Computed values

initially bare amorphous HfO2, after replacing 5.0 O per nm² by S, reaction O(surface) + 1/2 S2(g) → S(surface) + 1/2 O2(g), 1.20 nm² cell; HSE06//r2SCAN+rVV10 (remark: not checked against measurements; a rebuilt layer, which a real surface needn't reach; one patch of a glass that a learned potential made); mean differential reaction energy over the range from zero to this coverage: 1.76 eV
Al(110) surface carrying 6.7 adsorbed nitrogen atoms per nm², with no termination before adsorption, reaction 1/2 N2(g) → N(surface), 0.90 nm² cell; RPBE//r2SCAN+rVV10 (remark: r2SCAN+rVV10 missed its lab check; a rebuilt layer, which a real surface needn't reach); mean differential reaction energy over the range from zero to this coverage: -1.18 eV; mean ΔE_rxn from 4.4 nm⁻² up to this coverage: -1.45 eV
Cu(110) surface carrying 1.4 adsorbed fluorine atoms per nm², with no termination before adsorption, reaction HF(g) → F(surface) + 1/2 H2(g), 0.72 nm² cell; RPBE//r2SCAN+rVV10 (remark: r2SCAN+rVV10 missed its lab check); mean differential reaction energy over the range from zero to this coverage: -0.18 eV